{"compound": "Au1 C2 Na1", "space_group": "P4/mmm", "method": "r2SCAN", "G_VRH [GPa]": 25.17, "Hill-averaged Young's modulus [GPa]": 65.13, "Poisson's ratio (Hill)": 0.294}
{"compound": "Al1 As3 Ga3 P1", "space_group": "Pmm2", "system": "neutral gallium-on-phosphorus antisite, periodic cell with 32 atoms", "method": "BLYP", "remark": "doubtful", "total spin magnetic moment of the cell [μ_B]": 0.294, "maximum atom-resolved spin moment [μ_B]": 0.078}
{"compound": "L12 CoPt₃(111) surface", "system": "4.4 Å thick", "method": "r2SCAN", "⟨d_NN⟩ [Å]": 2.641, "height difference between the highest and lowest nuclei in the film [Å]": 2.250, "smallest interatomic separation [Å]": 2.641}
{"compound": "ordered Ga₀.₈Al₀.₂Sb(100) surface", "space_group": "I4̄m2", "system": "6.5 Å thick", "method": "r2SCAN", "surface energy σ [J/m2]": 0.61}
{"compound": "ZrPt2Se4Te2", "space_group": "Cm", "method": "optB88-vdW", "density of states within about 0.2 eV of the Fermi energy [states/eV per atom]": 0.178}
{"compound": "As1 La2 Te1(110) surface", "space_group": "P4/mmm", "system": "6.3 Å thick", "method": "HSE06", "remark": "doubtful: it includes the strain energy of another functional's geometry", "surface energy σ [J/m2]": 0.49}
{"compound": "Ge6 Os7 Sc4", "space_group": "Im3̄m", "system": "magnesium substituting for scandium, substitution level 1/8", "method": "SOGGA", "energy of substitution [eV]": 2.12}
{"compound": "ordered Ta₀.₇₅Nb₀.₂₅Pt₃", "space_group": "Fmm2", "method": "PBEsol", "volume per atom [Å3/atom]": 15.4}
{"compound": "CrWN2", "space_group": "R3m", "system": "(11-20) surface, 4.3 Å film", "method": "HISS", "remark": "not the ground state", "net magnetic moment μ [μB per atom]": 0.83}
{"compound": "Al1 As3 B1 Ga1", "space_group": "Imm2", "system": "neutral aluminum-on-gallium antisite, 54-atom supercell, referenced to the pure elements", "method": "HSE06", "remark": "doubtful: it includes the strain energy of another functional's geometry", "formation energy [eV]": -0.26}
{"compound": "Co2 Ge1 Ni2 Pd2 Si2", "space_group": "Pm", "method": "SevenNet-0 (machine-learned potential)", "G_VRH [GPa]": 46.60, "Hill-averaged Young's modulus [GPa]": 129.1, "maximum zone-centre phonon frequency ω_max of the modelled cell [1/cm]": 385.0, "energy of mixing ΔE_mix (reference states: Pd₂Co₂Ni₂Ge₃ and Pd₂Co₂Ni₂Si₃, both in space group Amm2) [meV per atom]": -10.22, "Poisson's ratio (Hill)": 0.385, "longitudinal sound velocity v_l (polycrystalline) [km s⁻¹]": 5.410}
{"compound": "Ir1 Sn2 Zr6", "space_group": "P6̄2m", "system": "antimony substituting for tin, substitution level 1/6", "method": "LDA", "density of states within about 0.4 eV of the Fermi energy [states/eV per atom]": 1.004}
{"compound": "As5 Ga2 In5 P2", "space_group": "Imm2", "method": "M06-SX", "calculated widest band gap in the vicinity of the Fermi level [eV]": 0.980, "calculated gap between the highest occupied and lowest unoccupied levels [eV]": 0.980}
{"compound": "Co6 Ga5 Ge1", "space_group": "Cmmm", "method": "r2SCAN", "remark": "doubtful", "G_VRH [GPa]": 83.09, "Hill-averaged Young's modulus [GPa]": 217.2, "Poisson's ratio (Hill)": 0.307, "longitudinal sound velocity v_l (polycrystalline) [km s⁻¹]": 5.693, "polycrystalline transverse sound velocity [km s⁻¹]": 3.004, "Debye characteristic temperature from elastic data [K]": 441.1}
{"compound": "Al4 Bi2 O9", "space_group": "Pbam", "system": "zirconium substituting for bismuth, substitution level 1/4", "method": "WC", "remark": "doubtful: the moment doesn't fit the electron count, so bands are partly filled on this k-mesh", "total spin magnetic moment of the cell [μ_B]": 0.895, "maximum atom-resolved spin moment [μ_B]": 0.439}
{"compound": "Ca1 F2", "space_group": "Fm3̄m", "method": "WC", "calculated widest band gap in the vicinity of the Fermi level [eV]": 7.272, "calculated gap between the highest occupied and lowest unoccupied levels [eV]": 7.272, "experimental value": "band gap = 12.1 eV"}